Computed values

trigonal ZrNb2C3 (#164) / r²SCAN / resistivity at 300 K 29.1 μΩ cm
B3 ZnO, +2% uniaxial strain along [001], other dimensions held / PBE+D3(BJ) / energy relative to the unstrained cell 2.707 meV/atom / uniaxial stress, positive in tension 3.201 GPa
NaCl-type BaSe, -1% uniaxial strain along [110] / PET-MAD-S 1.6 (machine-learned potential) / mean lattice thermal conductivity at 300 K 9.153 W/(m K) / mean lattice thermal conductivity at 300 K with a single isotope of each element 9.411 W/(m K)
cubic NbTa (#221) / revPBE (remark: without LO-TO splitting) / top optical phonon 188 cm⁻¹
CaIrSi3 (I4mm) / PBE / volume 17.7 Å³ per atom
trigonal NiCuAl (#156) / PBEsol / bulk modulus 152 GPa
MgZnAl4O8 (F-43m) / HSE06@PBE / calculated band gap 6.38 eV
thortveitite-type In2Si2O7 / PET-OMAD-S (machine-learned potential) / bulk modulus 158 GPa